Simulation summary

crystal & space group & system & method & result \\
\hline
HfWC (11$\bar{2}$0) & P3m1, trigonal & film 7.8 angstroms in thickness & LDA & work function φ 3.78 eV \\
Heusler ScCu$_2$In (110) & - & film 6.7 angstroms in thickness & PBEsol & theoretical band gap E$_g$ 0.00 eV \\